Interstitial Mo (Mo_i) in silicon carbodiimide nitride (Aea2, No. 41) was studied in r2SCAN, where its closest molybdenum–nitrogen distance, charge state +3 equals 2.15 Å, its closest molybdenum–nitrogen distance, charge state +2 equals 2.02 Å, its closest molybdenum–nitrogen distance, charge state +1 equals 2.01 Å, its closest molybdenum–nitrogen distance, charge state 0 equals 2.02 Å, its closest molybdenum–carbon distance, charge state -1 equals 2.10 Å and its closest molybdenum–carbon distance, charge state -2 equals 2.03 Å.